DFT results

We ran PBE+D3(BJ) on AlAs$_{2}$I$_{2}$V (space group Cm) and found that its cell volume per atom is 26.0 Å³/atom.